{"compound": "tantalum (Ta)", "space_group": "Im-3m, #229", "system": "magnesium substitutional", "method": "RPBE + defect scattering theory", "specific residual resistivity (dilute limit) [μΩ cm per at.%]": 5.34}
{"compound": "bare Mo(100) following fluorine adsorption, 20.2 × 10¹⁴ cm⁻² F added", "system": "removal of one surface atom as MoF6(g), 0.79 nm² surface cell", "method": "rev-vdW-DF2//r2SCAN+rVV10", "remark": "not checked against measurements; a rebuilt layer, which a real surface needn't reach; an upper bound; r2SCAN+rVV10's magnetism here may be an artefact", "removal energy at the easiest site found, with any ligands taken from the surface [eV]": 1.57}
{"compound": "surface reaction CH₃C(O)CHC(CH₂)O* → CH₃C(O)CHCCH₂* + O* on the Si-terminated PtSi(011) surface (axes b < a < c)", "method": "optB88-vdW//rev-vdW-DF2", "remark": "the same calculation in rev-vdW-DF2 missed its lab check", "activation energy from the adsorbed reactant [eV]": 1.33}
{"compound": "am-In₂O₃", "system": "O atom (bonded to 3 In; 2.49 Å from the defect) at interstitial H (charge -1; as H on metal; nearest metals In at 2.0 Å, In at 2.0 Å, In at 2.6 Å, In at 2.8 Å and In at 3.4 Å)", "method": "DFT-r2SCAN", "remark": "not checked against measurements; a learned potential made the glass; usually not the lowest form at this charge; without the cell's charged background, about 0.2 eV higher per unit of positive charge; with the core hole its sign may differ", "initial-state ΔBE(O 1s) vs. the O mean in the defect-free film [eV]": -0.32, "initial-state chemical shift of the O 1s XPS binding energy from the same atom's defect-free value [eV]": -0.15}